We ran PBE0-D3(BJ)//ωB97X-D3(BJ) on the gas-phase dissociative ionization e⁻ + Ti(OMe)4(SMe2) → Ti(OMe)4⁺ + Me2S + 2 e⁻ (remark: not checked against measurements) and found that its reaction threshold energy from thermochemistry at 0 K is 9.00 eV.

We ran r²SCAN+rVV10 on the band of the rock of CH3 bonded to N (the highest in wavenumber of 3 such; 3 modes per cell) at the reacting site after the step Zr-O-H* + Hf(NMe2)4 → Zr-O-Hf(NMe2)3* + HNMe2 (earlier: ZrCl4 binds at O-H and loses Cl as HCl, then H2O replaces the grafted group's Cl with OH, releasing HCl (three times)) on α-cristobalite SiO2(101) with 4.9 single silanols per nm² (1.6 nm² cell) (remark: such values missed their lab check in r2SCAN+rVV10; the product may have lower forms) and found that its ω_harm (intensity-weighted mean) is 1281 cm^-1.

We ran r2SCAN on Be on Ga's site next to Ca on Ga's site in beta-Ga2O3 in C2/m (in its lowest form at each charge) (remark: the pair may not be bound; not checked against measurements) and found that its min eig(P_ij), elastic dipole tensor, q = -2, E_F − E_VBM = 0 (positive for expansion) is 4.1 eV, its median eigenvalue of P_ij for q = -2 and E_F = E_v (positive = lattice expansion) is 7.4 eV and its P_1 in the -2 charge state for E_F = E_v (elastic dipole principal values ordered P_1 ≥ P_2 ≥ P_3, positive for dilatation of the crystal) is 8.3 eV.

When Na on Al's site in Ga3AlP4 in P-43m (an ordered alloy) is calculated with r²SCAN with HSE06 band edges (remark: not converged with the cell's size; may be too deep), the charge-state transition level (+1/0) referenced to the VBM is 0.11 eV and the donor ionization energy (+1/0) is 2.17 eV.

When a single Fe impurity atom in fluorosilicate glass (FSG) (SiOF) with 7% F (Fermi level in the centre of the gap) is calculated with PBEsol on r²SCAN geometries (remark: not checked against measurements; the glass is a bond-switching model), the energetically favoured charge state is 1 e.

We ran RPBE on Ru substituting for Si at the coincidence interface of C54 TiSi2(001) with Ru(0001) (solute coverage of one atom per 0.79 nm², 1 surface cells matched to 3, twisted by 29.9°, Ru under 2% and 1.4% strain, shortest axis taken as a and longest as c) (remark: the same calculation in r2SCAN missed its lab check; an idealized interface, with no sites tried inside the Ru; the conductor would break within itself first) and found that its Rice-Wang embrittlement energy per solute atom, signed negative for embrittlers and positive for cohesion enhancers, solute ending up on the Ru fracture surface is 1.32 eV.

When a gain peak (mostly the symmetric Ge-H stretch of GeH2 bonded to two Ge) in the infrared difference spectrum (after less before, reacting groups only, field normal to the surface, 20 cm-1 line width) of the step Ge2H6(g) → Ge2H5* + H* (at the two atoms of one dimer (bare Si and bare Ge)) on otherwise H-covered Si(001)-2×1 (2.4 nm² cell) is calculated with r²SCAN+rVV10 (remark: the product may have lower forms), the harmonic wavenumber is 2102 cm^-1.

We ran r2SCAN on an O atom (bonded to 2 In and 2 Ga; 3.79 Å from the defect) at an O vacancy with one H 3.0 Å away (charge -1; as H on metal; the missing O was bonded to 3 Ga; the metals nearest to the vacant site are Ga at 1.4 Å, Ga at 1.7 Å, Ga at 2.2 Å, Ga at 3.5 Å and Ga at 3.5 Å) in amorphous In-Ga oxide (In:Ga = 1:5) (remark: not checked against measurements; a learned potential made the glass; metals trap two of the electrons, and in HSE06 such forms are almost never as stable as charge +1; includes a lasting rearrangement of the glass; without the cell's charged background, about 0.2 eV higher per unit of positive charge; with the core hole its sign may differ) and found that its initial-state O 1s core-level binding energy shift relative to the O average in the defect-free film is 0.16 eV and its change in the atom's initial-state O 1s binding energy on introducing the defect is -0.16 eV.